AlH(N(CH3)3)/RuAl(110) (Al/Ru termination)
functional: rev-vdW-DF2
shortest interfacial Al–Ru bond, adsorbate Al to surface Ru: 2.36 Å
shortest Al-Al bond length at the adsorbate/surface interface: 2.78 Å
shortest interfacial H–Ru bond, adsorbate H to surface Ru: 1.69 Å
Al–N bond distance in the adsorbate: 2.03 Å
C–N bond distance in the adsorbate: 1.49 Å
Al–H bond distance in the adsorbate: 1.95 Å